Calculated properties

[r2SCAN+rVV10] amorphous SiO2 with 4.1 OH per 100 Å² of surface, reaction Mo(CO)6 → Mo(CO)5* + CO at a full inhibitor layer of (dimethylamino)dimethyl(octyl)silane (bound by SiMe2(nOct)(NMe2) + H* → SiC10H23* + C2H7N; 2.8 per nm²), 1.45 nm² cell (remark: an unconfirmed saddle; one patch of a glass that a learned potential made; the slab has a lower form): q_Bader of the reacting O atom at the transition state = -1.68 e, q_Bader of the reacting Mo atom at the transition state = 1.44 e, q_Bader of the reacting C atom at the transition state = 1.16 e